| Compound | Case | Theory | Remark | Reaction energy ΔE for V_O (charge 0) + ½Cl$_{2}$ → filled site (charge +1) with E$_{F}$ at the conduction band minimum (negative if favourable) [eV] | Reaction energy ΔE for V_O (charge +2) + ½Cl$_{2}$ → filled site (charge +1) with E$_{F}$ at the conduction band minimum (negative if favourable) [eV] |
|---|---|---|---|---|---|
| chlorine incorporated in place of oxygen in an amorphous oxide of In, Ga and Zn in the atomic ratio 4:2:3 | 3-fold O site, pre-defect bonds to In of 2.05/2.10/2.11 Å | DD-PBE0 | a learned potential made the glass; not checked against measurements; one site in one model; includes a lasting rearrangement of the glass | -1.37 | -2.55 |
| Cl on O's site in amorphous In-Zn oxide (In:Zn = 2:1) | at an O site originally bonded to Zn at 1.87 Å, In at 2.04 Å, Zn at 2.05 Å | DD-PBE0 | a learned potential made the glass; not checked against measurements; one site in one model; includes a lasting rearrangement of the glass | -2.13 | -3.57 |